Computed values

DFT-PBE gives NiFe (11-20) (P-6m2) (slab thickness = 8.8 Å) a magnetization M of 1.7 Bohr magnetons per atom. DFT (LDA) gives the (110) surface of Mn2NiAu (P4/mmm) (8.3 Å film) (remark: doubtful) a degree of spin polarisation around EF of -43.62 %.